First-principles data

Task: estimate the r²SCAN+SOC result for a neutral Ge-on-Te antisite (next to 3 Ag and 3 Sb) in Ag4GeSb3Te8 (R-3m) (32-atom cell, from the pure elements) (remark: doubtful: it includes the strain energy of another functional's geometry).
Answer: ΔE<sub>f</sub> 1.08 eV

Q: What does PBEsol give for a neutral cobalt vacancy defect (VCo) in Co<sub>2</sub>SrN<sub>2</sub> (I4/mcm, no. 140) (30-atom cell, from the pure elements)?
A: The ΔE<sub>f</sub> is 1.32 eV.